Simulation summary

* α-PbO2-structured TiO2 with 2 La_Ti and 1 W_Ti substitutions in 16 formula units, most favorable arrangement found, no external stress: PBEsol (remark: the same calculation in r2SCAN+rVV10 missed its lab check; the rutile cell is partly reconstructed; the rutile cell can't hold a distortion that may lower it; the α-PbO2-type cell is partly reconstructed; these methods wrongly put other TiO2 phases below rutile; the α-PbO2-type cell's phonons weren't tested) ΔE_tot w.r.t. the rutile-type phase -92.1 meV per formula unit
* rutile germanium dioxide, cobalt replacing germanium (CoGe), total magnetic moment 1 μB for q = 0 and 0 μB for q = -1: HISS + one-dimensional multiphonon theory with HSE06 coupling (remark: other routes probably dominate; depends on where the coupling is taken; such values missed their lab check badly, and real capture can be far faster) direct multiphonon hole capture cross-section at 300 K, charge state -1 3.5e-15 cm²
* α-cristobalite SiO2(101) with 4.9 single silanols per nm², band of the Si-O stretch of OH bonded to Si (mixed with the bend of OH bonded to Si; motion of the slab's own bonds; the lower in wavenumber of 2 such; 2 modes per cell) at the reacting site before the step O-MoOCl3* + NH3 → O-MoOCl2(NH2)* + HCl (earlier: MoOCl4 binds at O-H and loses Cl as HCl), 1.6 nm² cell: rev-vdW-DF2 (remark: not checked against measurements; less sure, as it couples to atoms that were held) surface-normal component of the infrared intensity per cell 59 km/mol
* silicon, copper–zinc complex (Cu_i–Zn_Si), total magnetic moment 2 μB for q = +1 and 1 μB for q = 0: r2SCAN (remark: the spin is unsure; the carrier changes its orbital on the way; one charge would lose its carrier to a band; depends on the cell's size; from an extrapolated curve; such barriers missed their lab check, and real ones can be far lower) hole capture barrier E_b (classical, CCD, initial charge state q = 0) 0.08 eV
* hydroxylated w-ZnO(0001) with a bridging OH coverage of 5.6 nm⁻², adsorbed product of the step OH* + HCOOH → O2CH* + H2O, 0.92 nm⁻² coverage: r2SCAN on r2SCAN+rVV10 geometries (remark: the slab has an unscreened polarization field; the product may have lower forms) vacuum-level shift upon adsorption (vs. the adsorbate-free surface) 0.70 eV
* interstitial Cl in amorphous In-Zn oxide (In:Zn = 2:1), at a site where it rests at charge -1 as a chloride ion, with Cl bonded to Zn at 2.32 Å, Zn at 2.35 Å, In at 2.60 Å, Fermi level at the conduction band minimum, against ½Cl2: HSE06 (remark: a learned potential made the glass; not checked against measurements; one site in one model; includes a lasting rearrangement of the glass) formation energy in charge state -1 -0.24 eV
* YAG (YAG), niobium replacing aluminum (NbAl), Wyckoff 16a site with 6 O neighbours, mean distance 1.92 Å, chemical potentials set to the elemental phases: HSE06 (remark: a hybrid suits this metal reservoir poorly; not checked against measurements) formation energy with the Fermi level at midgap 1.11 eV, defect charge state q (E_F at midgap) 2 e, formation energy in the +2 charge state with the Fermi level at the valence band maximum -5.17 eV, formation energy in the +1 charge state with the Fermi level at the valence band maximum -1.42 eV, formation energy in the 0 charge state with the Fermi level at the valence band maximum 3.37 eV, formation energy in the -1 charge state with the Fermi level at the valence band maximum 9.12 eV
* GaAl3P4 (P-43m), Ru on Al's site, an ordered alloy: DD-RSH-CAM nearest-neighbour Ru–P distance, charge state -2 2.36 Å, magnitude of the Ru displacement from its lattice site for defect charge -2 0.00 Å
* amorphous In-Ga-Zn-O (In:Ga:Zn = 4:1:1), O atom (bonded to 2 In, 1 Ga and 1 Zn; 2.69 Å from the defect) at interstitial H (charge +1; as a hydroxyl; nearest metals In at 2.7 Å, Zn at 2.7 Å, Zn at 2.8 Å, In at 2.8 Å and In at 2.9 Å): r2SCAN (remark: such values missed their lab check; a learned potential made the glass) ¹⁷O NMR quadrupolar coupling parameter C_Q -3.05 MHz, electric field gradient asymmetry parameter 0.49
* Ta diffusion along the coincidence interface between Ru (0001) and the N-terminated (111) face of TiN, 16:13 surface unit cells, twist angle 13.9°, in-plane strain in TiN of 0.3% and 0.3%: RPBE (remark: the same calculation in r2SCAN missed its lab check; an idealized interface) migration barrier of the Ta_Ru–V_Ru complex in the [2-1-10] direction 2.52 eV, migration barrier of the Ta_Ru–V_Ru complex in the [01-10] direction 2.52 eV
* interstitial H in amorphous In-Sn-Zn oxide (In:Sn:Zn = 1:1:1), mean over sites: HSE06 (relaxed in HSE06) (remark: a learned potential made the glass; probably too shallow; leaves out levels buried in the valence band, so may be too shallow) filled Kohn-Sham defect level of H relative to the conduction band minimum (CBM) in the -1 charge state -1.70 eV
* Ni(CO)4(g) + 9 AlH(CH3)2(g) → NiAl3(s) + 6 Al(CH3)3(g) + 4 CO(g) + 9/2 H2(g): CCSD(T) with measured sublimation enthalpies and rev-vdW-DF2's formation energy of the solid ΔH_rxn(298 K) -3.75 eV
* vacant N site near the boundary between HfO2 and GaN(0001), 1.5 Å into the GaN from interface 1, the Ga face, (0001), of GaN against HfO2, total charge +1, reaction: the N vacancy + H2 → 2 H on its cations: HISS (remark: one path at one site in one model; the start was held apart, and is no minimum; may include a change elsewhere in the stack; the path dips below its end; not checked against measurements) energy of the final state relative to the initial state -2.11 eV
* N2H4 adsorbed on Ir(211) precovered with 1.6 (MeCp) per nm², 1.82 nm² cell: r2SCAN+rVV10//rev-vdW-DF2 (remark: the same calculation in rev-vdW-DF2 missed its lab check on clean surfaces) E_ad (negative = bound) -1.89 eV
* V_N–F pair near the Si3N4/Al0.25Ga0.75N heterointerface on the polar faces, within amorphous Si3N4, 1.2 Å from interface 1 (Al0.25Ga0.75N (0001), metal face, against Si3N4): HISS (remark: one site in one model; shallow levels aren't counted) thermodynamically stable charge state for E_F at the Al0.25Ga0.75N valence band maximum 2 e, stable charge q at the Al0.25Ga0.75N conduction-band edge Fermi level position 0.00 e
* Pca2₁ ZrO2 with 6.25% Nd on cation sites, compensated by vacancies on 1.56% of O sites, polar-phase (001) in-plane lattice, ε_∥ = +2%, this phase in its lowest-energy epitaxial orientation, single quasirandom Zr30Nd2O63 supercell: HSE06 on r2SCAN+rVV10 geometries (remark: not checked against measurements; 4f levels left out) calculated electronic band gap (counting any defect levels) 4.86 eV
* Al(111) clean surface, reaction WCl4* → WCl3* + Cl* (further dissociation; following WCl5 → WCl4* + Cl*; the grafted W is bonded to four Al of the surface), 1.10 nm² supercell: r2SCAN+rVV10 (remark: not checked against measurements; a lower path may exist; the saddle may be that of another motion) forward activation energy 0.62 eV, barrier for the reverse reaction 0.02 eV
* gallium arsenide, sulfur–beryllium complex (SAs–BeGa), charge 0, C3v symmetry, local vibrational mode: the highest of 2, 2-fold degenerate: HSE06 at r2SCAN's lattice vibrational wavenumber in the harmonic approximation using a cell with 64 sites and a single k point 487 cm-1
* HfZrO4 (Pc), Si on Hf's site next to Si on Hf's site, polar orthorhombic phase, Hf and Zr in alternate (001) planes, charge -1, spin 1/2, about C1 symmetry, nucleus: O with 2 Zr at 2.09 to 2.31 Å and 2 Hf at 2.18 to 2.27 Å, 3.91 Å from the atom with the most spin: HSE06 (remark: this charge is never the stable one) ¹⁷O HFC principal value A_ii (lowest in magnitude) -3.27 MHz, principal component of A(¹⁷O) with the second-largest magnitude -3.33 MHz, ¹⁷O principal hyperfine coupling constant (largest in magnitude) -7.06 MHz, core-polarisation term of the isotropic ¹⁷O HFCC 0.76 MHz
* SiO2/Si0.75Ge0.25(001) system with the in-plane lattice parameter fixed to that of Si, O atom (bonded to 2 Si at 1.62 to 1.71 Å with an angle of 167°; 3.8 Å from the defect's centre; 0.1 Å into the amorphous SiO2 from the interface) at a Si vacancy (charge -1; spin moment 1 μB; 3.4 Å into the Si0.75Ge0.25 from the interface) in a stack: PBEsol ΔSCF on HSE06 geometries (remark: atoms' shifts narrowly missed their lab check; one small model of the interface; the alloy is an ordered stand-in; the mean of any spin-split line; atoms move off their sites; a bond of the stack has broken; the defect has rebonded away from its first site) O 1s core-level shift (CLS) referenced to the same atom in the defect-free cell -0.70 eV
* the reaction 7/2 Ti(N(CH3)2)2Cl2(g) + 1/2 Si2Cl6(g) → TiSi(s) + 5/2 TiCl4(g) + 7 CH3NCH2(g) + 7/2 H2(g): CCSD(T) with measured sublimation enthalpies and rev-vdW-DF2's formation energy of the solid ΔH_rxn(298 K) 9.65 eV
* AlN(10-10), with one NH2 on each top Al and one H on each top N, Zr atom (in C9H17N2Zr; bonded to 2 N and 5 C, and to 2 N of the surface) of the adsorbed product of the step N-H* + ZrCp(NMe2)3 → N-Zr(C5H5)(NMe2)2* + HNMe2, coverage 1.08 per nm²: r2SCAN on r2SCAN+rVV10 geometries (remark: the product may have lower forms) ground-state q_Bader(Zr) 2.33 e, Bader charge on Zr in the core-hole state, including the charge of the hole 2.21 e, extra electrons in the adsorbate's Bader volumes with the core hole relative to the ground state (overestimate of charge transfer) 0.34
* the reaction RuF5* + AlH3* → AlH3F* + RuF4* on Al/Ru-terminated RuAl(110): harmonic transition-state theory on RPBE//rev-vdW-DF2 base-10 logarithm of the per-site reverse rate constant in s⁻¹ at 300 °C and unit coverages 1.2
* tetragonal SrTiO3 (I4/mcm), vanadium (V, which isn't a vacancy) on Ti's site, net spin 0 μB at charge +1 and 1 μB at charge 0: DD-r2SCAN (remark: depends on the cell's size; may include a distortion of the host itself; such values missed their lab check) vertical photoluminescence energy for electron capture at charge +1 0.50 eV, vertical photoionization energy for electron emission from charge state 0 2.80 eV, classical (Franck-Condon) emission energy for radiative hole capture at charge 0 0.95 eV, vertical excitation energy from the VBM to the defect level, initial charge state +1 3.25 eV